compound, case, theory, remark, result
elementary step Mo(C6H6)2* → Mo(C6H6)* + C6H6* on Mo(321) at an O precoverage of 10.8 nm⁻², 1.67 nm² cell, RPBE//rev-vdW-DF2, "includes a transfer of charge that depends on the cell, and is probably overstated; an adsorbed state may be short-lived; it may split as it lands; the barrier may be far too high, as the top wasn't joined to the reactant; no saddle, as the path falls straight to the products", energy of the highest point on the proposed path relative to the adsorbed reactant 3.36 eV
reaction AlCl3* → AlCl2* + Cl* on Al-terminated γ-TiAl(110) precovered with 3.7 CH3CH(CH3)O per nm², 1.37 nm² cell, RPBE//rev-vdW-DF2, "the layer rearranges into a higher form than its reference, and a lower one may exist; an adsorbed state may be short-lived; the search may have missed a lower arrangement of the layer; no saddle, as the path falls straight to the products; the reactant is unbound in this method, so this means little", energy of the highest point on the proposed path relative to the adsorbed reactant 0.36 eV
elementary step Ir(cyclo[CCH2CH2CHCHCH2CH2CH])(ads) → Ir(ads) + cyclo[CCH2CH2CHCHCH2CH2CH](ads) on Ir(211) at an O precoverage of 3.7 nm⁻², 1.09 nm² cell, RPBE//rev-vdW-DF2, "no saddle, and the path may rise further", energy of the highest point on the proposed path relative to the adsorbed reactant 3.04 eV; maximum of the proposed path's energy profile (separately adsorbed products set to zero) 1.68 eV
the reaction Ta(CH3)3Cl2* → Ta(CH3)2Cl2* + CH3* on Si-terminated TaSi2(10-12) precovered with 11.8 Si per nm², 1.53 nm² cell, optB88-vdW//rev-vdW-DF2, "the same calculation in rev-vdW-DF2 missed its lab check on clean surfaces' barriers; the surface itself rearranges; no saddle, as the path falls straight to the products; further bonds break past the saddle", "energy of the highest point on the proposed path relative to the adsorbed reactant 0.16 eV; highest energy on the proposed pathway, relative to the vapor-phase reactant -0.72 eV"